## TiN (space group Fm-3m), A step (close-packed, with a square microfacet) on the N-ended (111) surface, unreconstructed, one layer high, from the vicinal (112) surface with terraces 6.9 Å wide, second lowest-energy edge termination in PBEsol at midway chemical potentials, whose least coordinated atom is Ti with 3 neighbours, with 1.3 fewer N atoms per period than the crystal and its terraces would have
LDA on rescaled PBEsol geometries results
remark: the same calculation in r2SCAN+rVV10 missed its lab check; the unreconstructed terrace may be unstable against steps
step-edge formation energy per repeat (Δμ at the centre of the window between the elemental limits): -640 meV
ledge energy per unit length at the centre of the chemical potential window set by the pure elements: -216.3 meV/Å
E_step per period (Ti-rich, μ_Ti = μ of pure Ti): -3544 meV
E_step per period (N-rich, μ_N = μ of pure N): 2265 meV

## Ir (space group Fm-3m), open step along [11-2] on the (111) surface, unreconstructed, one layer high, from the vicinal (132) surface with terraces 5.4 Å wide
r2SCAN+rVV10 on rescaled PBEsol geometries results
remark: this method missed its lab check
formation energy per step-edge period: 1466 meV
step formation energy β per unit length: 311.1 meV/Å

## copper (space group Fm-3m), non-close-packed step running along [11-2] on the (111) surface, one atomic layer in height, derived from (465) without reconstruction, steps separated by terraces of width 12.6 Å
r2SCAN+rVV10 on rescaled PBEsol geometries results
remark: this method missed its lab check
formation energy per step-edge period: 633 meV
step formation energy β per unit length: 144.7 meV/Å

## molybdenum (space group Im-3m), step running along the [001] direction on the (110) facet, one atomic layer in height, derived from (210) without reconstruction, steps separated by terraces of width 6.6 Å
RPBE on rescaled PBEsol geometries results
remark: the same calculation in r2SCAN+rVV10 missed its lab check
formation energy per step-edge period: 602 meV
step formation energy β per unit length: 189.7 meV/Å

## Ru (space group P63/mmc), step along [-12-10] (that of faces tilted towards (0001)) on the (10-11) surface, unreconstructed, terrace ending in a close pair of planes, one layer high, from the vicinal (10-12) surface with terraces 6.0 Å wide, lowest-energy edge termination in PBEsol, whose least coordinated atom is Ru with 7 neighbours
RPBE on rescaled PBEsol geometries results
remark: the same calculation in r2SCAN+rVV10 missed its lab check; depends on the convention for the terraces' area, here their perpendicular projection
formation energy per step-edge period: 323 meV
step formation energy β per unit length: 118.6 meV/Å

## NiAl (space group Pm-3m), step along [010] on the Al-ended (100) surface, unreconstructed, one layer high, from the vicinal (301) surface with terraces 8.6 Å wide, second lowest-energy edge termination in PBEsol at midway chemical potentials, whose least coordinated atom is Al with 6 neighbours, with 0.5 more Al atoms per period than the crystal and its terraces would have
RPBE on rescaled PBEsol geometries results
remark: the same calculation in r2SCAN+rVV10 missed its lab check; may include a rearrangement that the flat terrace's cell can't make; the unreconstructed terrace may be unstable against steps
step-edge formation energy per repeat (Δμ at the centre of the window between the elemental limits): 500 meV
ledge energy per unit length at the centre of the chemical potential window set by the pure elements: 171.6 meV/Å
E_step per period (Ni-rich, μ_Ni = μ of pure Ni): 822 meV
E_step per period (Al-rich, μ_Al = μ of pure Al): 178 meV

## cobalt disilicide, type A step (close-packed edge, {100}-type riser) between (111) terraces, fluorite structure, unreconstructed, full Si-Co-Si trilayer termination, stoichiometric single-layer step on vicinal (223), terrace width 15.2 Å, second most stable edge in PBEsol at midpoint chemical potentials, lowest-coordinated edge atom 5-fold Si
r2SCAN+rVV10 on rescaled PBEsol geometries results
remark: this method missed its lab check
formation energy per step-edge period: 1193 meV
step formation energy β per unit length: 317.9 meV/Å

## tungsten disilicide, step running along the [1-10] direction on the (110) facet, C11b structure, unreconstructed, one layer high, from the vicinal (3 3 -2) surface with terraces 11.7 Å wide, lowest-energy edge termination in PBEsol at midway chemical potentials, whose least coordinated atom is Si with 5 neighbours, with 1 more Si atom per period than the crystal and its terraces would have
DFT (PBEsol) results
remark: the same calculation in r2SCAN+rVV10 missed its lab check; not converged with the slab's thickness or the k-mesh; the unreconstructed terrace may be unstable against steps
step-edge formation energy per repeat (Δμ at the centre of the window between the elemental limits): -110 meV
ledge energy per unit length at the centre of the chemical potential window set by the pure elements: -24.3 meV/Å
E_step per period (W-rich, μ_W = μ of pure W): 225 meV
E_step per period (Si-rich, μ_Si = μ of pure Si): -445 meV

## Al (space group Fm-3m), B step (close-packed, with a triangular microfacet) on the (111) surface, unreconstructed, one layer high, from the vicinal (331) surface with terraces 5.7 Å wide
LDA on rescaled PBEsol geometries results
remark: the same calculation in r2SCAN+rVV10 missed its lab check
formation energy per step-edge period: 242 meV
step formation energy β per unit length: 85.9 meV/Å

## nickel disilicide, non-close-packed step running along [11-2] on the (111) surface, fluorite phase, monolayer step from vicinal (021), unreconstructed 3.8 Å terraces topped by an intact Si-Ni-Si triple layer, PBEsol-preferred edge termination at the middle of the chemical potential range, its most undercoordinated atom Si with 6 neighbors, 1 extra Si per repeat unit beyond bulk and terraces
r2SCAN+rVV10 on rescaled PBEsol geometries results
remark: this method missed its lab check
step-edge formation energy per repeat (Δμ at the centre of the window between the elemental limits): 1264 meV
ledge energy per unit length at the centre of the chemical potential window set by the pure elements: 192.0 meV/Å
E_step per period (Ni-rich, μ_Ni = μ of pure Ni): 1536 meV
E_step per period (Si-rich, μ_Si = μ of pure Si): 993 meV

## tungsten (space group Im-3m), step running along the [1-11] direction on the (110) facet, one atomic layer in height, derived from (3 2 -1) without reconstruction, steps separated by terraces of width 6.4 Å
DFT (PBEsol) results
remark: the same calculation in r2SCAN+rVV10 missed its lab check
formation energy per step-edge period: 562 meV
step formation energy β per unit length: 205.6 meV/Å

## metallic rhodium (space group Fm-3m), type A step (close-packed edge, {100}-type riser) between (111) terraces, one atomic layer in height, derived from (223) without reconstruction, steps separated by terraces of width 10.8 Å
LDA on rescaled PBEsol geometries results
remark: the same calculation in r2SCAN+rVV10 missed its lab check
formation energy per step-edge period: 591 meV
step formation energy β per unit length: 222.5 meV/Å

## molybdenum disilicide, step running along the [1-11] direction on the (110) facet, C11b structure, unreconstructed, one layer high, from the vicinal (2 1 -1) surface with terraces 5.9 Å wide, lowest-energy edge termination in PBEsol at midway chemical potentials, whose least coordinated atom is Si with 5 neighbours, stoichiometric
r2SCAN+rVV10 on rescaled PBEsol geometries results
remark: this method missed its lab check
formation energy per step-edge period: 519 meV
step formation energy β per unit length: 115.0 meV/Å

## ruthenium aluminide (space group Pm-3m), step along [010] on the Al-terminated (100) surface, vicinal (501), terrace width = 14.9 Å, step height = 1 layer, unreconstructed, minimum-energy edge termination (PBEsol, midpoint μ), CN_min = 6 (Al), Al excess vs bulk + terraces = 0.5 atoms/period
DFT (PBEsol) results
remark: the same calculation in r2SCAN+rVV10 missed its lab check
step-edge formation energy per repeat (Δμ at the centre of the window between the elemental limits): 946 meV
ledge energy per unit length at the centre of the chemical potential window set by the pure elements: 317.8 meV/Å
E_step per period (Ru-rich, μ_Ru = μ of pure Ru): 1254 meV
E_step per period (Al-rich, μ_Al = μ of pure Al): 639 meV

## niobium metal (space group Im-3m), step running along the [1-11] direction on the (110) facet, one atomic layer in height, derived from (6 5 -1) without reconstruction, steps separated by terraces of width 14.8 Å
r2SCAN+rVV10 on rescaled PBEsol geometries results
remark: this method missed its lab check
formation energy per step-edge period: 448 meV
step formation energy β per unit length: 156.1 meV/Å

## scandium trialuminide, non-close-packed step running along [11-2] on the (111) surface, L12 structure, unreconstructed, one layer high, from the vicinal (132) surface with terraces 5.8 Å wide, lowest-energy edge termination in PBEsol at midway chemical potentials, whose least coordinated atom is Sc with 6 neighbours, with 0.33 more Sc atoms per period than the crystal and its terraces would have
RPBE on rescaled PBEsol geometries results
remark: the same calculation in r2SCAN+rVV10 missed its lab check
step-edge formation energy per repeat (Δμ at the centre of the window between the elemental limits): 1188 meV
ledge energy per unit length at the centre of the chemical potential window set by the pure elements: 117.3 meV/Å
E_step per period (Al-rich, μ_Al = μ of pure Al): 1478 meV
E_step per period (Sc-rich, μ_Sc = μ of pure Sc): 899 meV

## elemental silver (space group Fm-3m), type A step (close-packed edge, {100}-type riser) between (111) terraces, one atomic layer in height, derived from (557) without reconstruction, steps separated by terraces of width 14.1 Å
DFT (PBEsol) results
remark: the same calculation in r2SCAN+rVV10 missed its lab check; not converged with the slab's thickness or the k-mesh
formation energy per step-edge period: 246 meV
step formation energy β per unit length: 85.8 meV/Å